Simulation summary

* Gd2O2Te (gadolinium oxytelluride) (space group I4/mmm): r2SCAN incompressibility 82 GPa
* Cs2Cu2ZrSe4 (space group C222): HSE06 calculated minimum direct band gap 2.97 eV
* SrCu3Si2 (space group C2/m): linear response in r²SCAN EPC constant λ (r2SCAN, SOC-corrected where applicable) 0.47
* NaSn4Se8 (space group R-3m): r²SCAN+rVV10 transport spin polarization (negative if minority spins dominate) 0.00 %, v_F (rms) 5.16 10⁵ m/s, lowest intraband plasma frequency over all polarization directions 1.22 eV, ρλ product 46.4 10⁻¹⁶ Ω m², best-axis ρλ product 34.4 10⁻¹⁶ Ω m², product of bulk resistivity and mean free path along the least favourable axis 154.7 10⁻¹⁶ Ω m²
* CdIn5O8 (space group F-43m): r2SCAN electrical resistivity of a square nanowire 8 nm wide at room temperature (r2SCAN, with any SOC correction) 86.0 micro-ohm cm, τ_Drude (300 K, r2SCAN, SOC-corrected where applicable) 12.2 fs, r2SCAN Ziman electron-phonon resistivity at 77 K, SOC-corrected where applicable 3.02 micro-ohm cm, plasma frequency (r2SCAN, with any SOC correction) 2.91 eV, temperature coefficient of resistivity (TCR) due to electron-phonon scattering at room temperature 0.439 % per K, ratio of worst-direction to best-direction resistivity in r2SCAN, after any SOC correction 1.00
* AuGaTe2 (space group Ibam): r²SCAN+rVV10 shear modulus 17 GPa, E 41 GPa
* MgTaN2 (space group I4_1/amd): r2SCAN energy width ΔE of the transparent range above the lowest plasmon resonance 0.15 eV, hyperbolic window width ΔE 1.25 eV, chroma C* 42, lightness index L* 74, CIELAB red–green component 16, b* 38
* Ca2NiO4 (space group I4/mmm): r2SCAN cell volume per atom 11 Å3/atom
* Mn3Ge2 (space group R-3m): r2SCAN incompressibility 72 GPa
* CaLaMgTaO6 (space group Pc): derived from first-order quasi-harmonic phonons in HSE06 (with r²SCAN's k-mesh correction) thermoelastic relaxation strength at room temperature (HSE06) 12.40 parts per thousand
* HfZr2C2 (space group Fddd): r2SCAN magnetization M 0.0 Bohr magnetons per atom
* MgCdO2 (space group Pna21): r²SCANh magnetization M 0.0 Bohr magnetons per atom
* Ba2YGaTe5 (space group Cmc21): r2SCAN κ_L along the highest-κ direction at room temperature (r2SCAN, BTE) 2.24 W m-1 K-1
* AgAsO4 (space group C2/c): r²SCAN+U magnetization M 0.0 Bohr magnetons per atom
* Lu2SnO5 (space group Cmcm): r²SCAN+rVV10 incompressibility 160 GPa
* Mg3NiSi3 (space group C2/m), (20-1) surface, no spin: r2SCAN γ_surf 0.9 J m⁻²
* ZnIn (space group Cmcm): r2SCAN formation enthalpy 0.0 eV/atom
* CsZn4P3 (space group P4/mmm): r²SCAN+rVV10 magnetization M 0.0 Bohr magnetons per atom
* DyBi2O4Br (space group P4/mmm): BSE on r²SCAN O K-edge linear dichroism 1.09 Mb, E_CBM − E_peak for the first O K-edge XANES peak (BSE) -1.4 eV
* rock-salt BaTe (space group Fm-3m): HSE06, with r²SCAN's spin-orbit correction calculated bandgap of the photodiode absorber 2.08 eV
* TlBS2 (space group R-3m), (0001) slab: r²SCAN+rVV10 γ_surf 0.2 J m⁻²
* SiS (space group Cmc21): r²SCAN+rVV10 mass per unit volume 2.26 g/cm3, formation energy with respect to competing phases 75 meV/atom, E_coh per atom 4.43 eV/atom; vs lab value: SiS (phase not stated): density = 1.85 g/cm³
* ordered HfGe1.5Si0.5 (space group Pmma): r2SCAN mass per unit volume 9.59 g/cm3, formation energy with respect to competing phases 37 meV/atom, E_coh per atom 5.33 eV/atom, total density of states (TDOS) at E_F 0.24 per eV per atom
* FeGa2Al6 (space group P-62m): r²SCAN+rVV10 middle principal plasma frequency normalised by the highest 0.42, solar-weighted absorptance of a planar surface 33 %, T_vis (daylight, 10 nm thick film) 6 %, localised surface plasmon Q factor (−ε_1/ε_2) for 633 nm light 0.00, reflectivity at 633 nm 67 %, ΔR between polarizations at 633 nm 5 points